First-principles data

DFT-r2SCAN predicts that cubic ThHO [F-43m] (remark: the magnetic order is undecided) has a net magnetization of 0.17 μ_B/atom. HSEsol predicts that triclinic Sn₁₇Ge₂ [P1] has a net magnetization of 0.00 μ_B/atom. DFT-PBEsol gives ScNb4C4N [I4/mmm] a net magnetization of 0.00 μ_B/atom. optB86b-vdW gives rhombohedral Nb₃As₂Te₂ [R3m] a net magnetization of 0.00 μ_B/atom. DFT-r2SCAN predicts that KBiP2S6 [P21] has a net magnetization of 0.00 μ_B/atom. DFT-r2SCAN gives tetragonal Cu₂BeBS₄ [I-42m] a net magnetization of 0.00 μ_B/atom. r2SCAN+rVV10 predicts that orthorhombic BaPr₄Cu₄ [Immm] (remark: 4f moments left out; the magnetic order is undecided) has a net magnetization of 0.07 μ_B/atom. r2SCAN+rVV10 predicts that orthorhombic Ba₁₁InSb₂As₇ [Iba2] has a net magnetization of 0.00 μ_B/atom. DFT-r2SCAN gives trigonal VWMo [P3m1] a net magnetization of 0.00 μ_B/atom. DFT-HSE06 predicts that cubic NaCu₃TiSe₄ [P-43m] has a net magnetization of 0.00 μ_B/atom. r2SCAN+U predicts that gamma′-V2O5 [Pnma] has a net magnetization of 0.00 μ_B/atom. r2SCANh predicts that monoclinic Sr₂HfZrSe₂S₄ [P2₁/c] has a net magnetization of 0.00 μ_B/atom. r2SCAN+U predicts that SrCo2(AsO4)2 [P-1] has a net magnetization of 0.00 μ_B/atom. DFT-HSE06 predicts that K5CaGeO4(PO4) [P21] has a net magnetization of 0.00 μ_B/atom. DFT-r2SCAN gives ScHfPS2 [P3m1] a net magnetization of 0.00 μ_B/atom. DFT-r2SCAN gives monoclinic lithium metatantalate (LiTaO₃) [P2₁/c] a net magnetization of 0.00 μ_B/atom. DFT-r2SCAN predicts that tetragonal BeAu₂SiSe₄ [I-4] has a net magnetization of 0.00 μ_B/atom. r2SCAN+rVV10 predicts that Ca2PbO4 [Pbam] has a net magnetization of 0.00 μ_B/atom. r2SCAN+rVV10 gives monoclinic DyInI₃Cl [P2₁/c] (remark: 4f moments left out) a net magnetization of 0.00 μ_B/atom. DFT-r2SCAN gives cubic GdW₂O₆N [Pa-3] (remark: the magnetic order is undecided) a net magnetization of 0.70 μ_B/atom. r2SCAN0 predicts that monoclinic sodium holmium tetrafluoride (NaHoF₄) [C2/m] (remark: 4f moments left out) has a net magnetization of 0.00 μ_B/atom. DFT-r2SCAN gives AcH2 [Fm-3m] a net magnetization of 0.00 μ_B/atom. r2SCAN+rVV10 gives rhombohedral Hg₂Ta₃Se₆ [R3m] (remark: the magnetic order is undecided) a net magnetization of 0.20 μ_B/atom. r2SCAN+rVV10 predicts that orthorhombic KBaPrTeS₂ [Cmcm] (remark: 4f moments left out) has a net magnetization of 0.00 μ_B/atom. DFT-r2SCAN predicts that Li2In3AlGe2Sb2 [C2] has a net magnetization of 0.00 μ_B/atom. DFT-r2SCAN predicts that tetragonal ZnAlGeN₃ [I-42d] has a net magnetization of 0.00 μ_B/atom. r2SCANh gives Ag3Sn2Si3P6 [I-43m] a net magnetization of 0.00 μ_B/atom. DFT-r2SCAN predicts that tetragonal BaSbO₃ [I4/m] has a net magnetization of 0.00 μ_B/atom. DFT-r2SCAN gives monoclinic Ti₂Tc₂C₃ [C2/m] a net magnetization of 0.00 μ_B/atom. r2SCAN+U predicts that orthorhombic calcium manganese oxide (CaMnO₃) [Cmcm] has a net magnetization of 0.60 μ_B/atom. OFR2 gives Fe4Ni [I4/m] a net magnetization of 2.23 μ_B/atom. Experiment gives Fe0.8Ni0.2 (alloy) a saturation moment per atom of 2.22 μB. DFT-r2SCAN predicts that tetragonal Na₄Li₈Sn₃Sb [I4/mmm] has a net magnetization of 0.00 μ_B/atom.